DFT results

Crystal, Symmetry, Case, Theory, Remark, Valence band maximum below the vacuum level [eV], measured
MgGeP2 (010), #33, film thickness 8.2 Å, r²SCAN, -, 5.7, -
zinc-blende InSb, F-43m, "(110) surface, 9.2 Å film", vdW-DF-C09, -, 4.5, "ionisation energy 4.77 eV (single crystal, (110) face, 300 K, p-type, 5e14 cm-3, photoelectric emission)"
W2MoS3Se3, #8, "2D slab, N = 2 layers", r²SCAN+rVV10, doubtful, 5.0, -
HgI2-type ZnCl2, -, "2D slab, N = 3 layers", PBE+D3, -, 7.7, -